Computed values

a 2-atom Bi cluster on monolayer 1T-PtSe2, unreacted with the surface by DFT (PBEsol) (remark: the same calculation in r2SCAN+rVV10 missed its lab check) -> ΔE(upright or heaped − flat-lying) 0.32 eV
a 5-atom In cluster on bare rutile TiO2(110), unreacted with the surface by r2SCAN+rVV10 (remark: this method missed its lab check; a larger cell may hold a lower, longer shape; depends on the slab's thickness) -> ΔE(upright or heaped − flat-lying) 0.57 eV